{"compound": "(111) CaY2Te2Se2 surface", "space_group": "P2/m", "system": "terminated by Se over CaY2Te2, from the bulk band edges", "method": "HSE06", "conduction band minimum below the vacuum level [eV]": 3.67}
{"compound": "(001) AgMg2AlSe4 surface", "space_group": "I-42m", "system": "terminated by half a layer of Mg over 2 Se, from the bulk band edges", "method": "HSE06", "conduction band minimum below the vacuum level [eV]": 4.62}
{"compound": "In2Te3", "space_group": "Imm2", "system": "(130) surface, ending in In over Te, from the bulk band edges", "method": "HSE06", "conduction band minimum below the vacuum level [eV]": 4.77}
{"compound": "(110) tetragonal BaMoO4 surface", "system": "terminated by O over O, from the bulk band edges", "method": "HSE06", "conduction band minimum below the vacuum level [eV]": 2.62}
{"compound": "(001) K2Na2IrO4 surface", "space_group": "P21/c", "system": "terminated by half a layer of K over O, Na2O, KIrO, O, O, KIrO, Na2O, O and 2 K, from the bulk band edges", "method": "r2SCAN", "conduction band minimum below the vacuum level [eV]": 1.22}
{"compound": "(100) inverse perovskite Sr3GeO surface", "space_group": "Pnma", "system": "terminated by 2 Sr over Ge, from the bulk band edges", "method": "r2SCAN+rVV10", "conduction band minimum below the vacuum level [eV]": 1.31}
{"compound": "(001) Na3In(PO4)2 surface", "space_group": "C2/m", "system": "terminated by half a layer of Na over O, from the bulk band edges", "method": "HSE06", "conduction band minimum below the vacuum level [eV]": 1.24}
{"compound": "(011) SrLaBi2S6 surface", "space_group": "P21/c", "system": "terminated by S over S and Bi, from the bulk band edges", "method": "r2SCAN+rVV10", "conduction band minimum below the vacuum level [eV]": 4.16}
{"compound": "(001) CaSi2B2O8 surface", "space_group": "P-1", "system": "terminated by O over O and O, from the bulk band edges", "method": "HSE06", "conduction band minimum below the vacuum level [eV]": 0.59}
{"compound": "Bi2GeO5", "space_group": "Cmc21", "system": "(310) surface, ending in O over O, from the bulk band edges", "method": "HSE06", "conduction band minimum below the vacuum level [eV]": 3.54}
{"compound": "(0001) KNaThF6 surface", "space_group": "P-3", "system": "terminated by K over 3 F, from the bulk band edges", "method": "r2SCAN", "conduction band minimum below the vacuum level [eV]": 0.25}
{"compound": "(001) MgCdSn2P4 surface", "space_group": "I-4", "system": "terminated by half a layer of P over CdSn, from the bulk band edges", "method": "r2SCAN+rVV10", "conduction band minimum below the vacuum level [eV]": 4.24}
{"compound": "(011) Rb2S5 surface", "space_group": "P212121", "system": "terminated by half a layer of S over Rb2S2, from the bulk band edges", "method": "HSE06", "conduction band minimum below the vacuum level [eV]": 2.20}
{"compound": "La2Si3O9", "space_group": "C2/m", "system": "(001) surface, ending in half a plane of O over 2 O and Si, from the bulk band edges", "method": "HSE06", "conduction band minimum below the vacuum level [eV]": 1.30}
{"compound": "Ca3MgSi2O8", "space_group": "P21/c", "system": "(101) surface, ending in Ca over Ca2O2, from the bulk band edges", "method": "r2SCAN", "conduction band minimum below the vacuum level [eV]": -0.59}
{"compound": "(10-1) CuBS2 surface", "space_group": "P21", "system": "terminated by B over S, from the bulk band edges", "method": "r2SCAN", "conduction band minimum below the vacuum level [eV]": 4.52}
{"compound": "(110) TeO2 surface", "space_group": "Pmc21", "system": "terminated by O over TeO, from the bulk band edges", "method": "r2SCAN+rVV10", "conduction band minimum below the vacuum level [eV]": 3.74}
{"compound": "(013) Lu2WO6 surface", "space_group": "P2/c", "system": "terminated by half a layer of O over O, from the bulk band edges", "method": "r2SCAN", "conduction band minimum below the vacuum level [eV]": 3.58}
{"compound": "(001) alpha-PbO surface", "system": "terminated by Pb over 2 O, from the bulk band edges", "method": "HSE06", "conduction band minimum below the vacuum level [eV]": 2.58}
{"compound": "(100) tetragonal YOF surface", "space_group": "P4/nmm", "system": "terminated by YOF over YOF, from the bulk band edges", "method": "HSE06", "conduction band minimum below the vacuum level [eV]": -0.61}
{"compound": "BeP2O6", "space_group": "C2221", "system": "(100) surface, ending in half a plane of O over half a plane of P, 2 O, half a plane of O and Be2P, from the bulk band edges", "method": "r2SCAN", "conduction band minimum below the vacuum level [eV]": 2.24}
{"compound": "MgNb2O4", "space_group": "Pbcm", "system": "(110) surface, ending in 2 Nb over 3 O, from the bulk band edges", "method": "HSE06", "conduction band minimum below the vacuum level [eV]": 2.44}
{"compound": "(100) Mg3CdTe4 surface", "space_group": "P-43m", "system": "terminated by Cd (out of MgCd) over 2 Te, from the bulk band edges", "method": "HSE06", "conduction band minimum below the vacuum level [eV]": 3.29}
{"compound": "YBO3", "space_group": "Cmcm", "system": "(100) surface, ending in YBO3 over O, from the bulk band edges", "method": "r2SCAN", "conduction band minimum below the vacuum level [eV]": 0.59}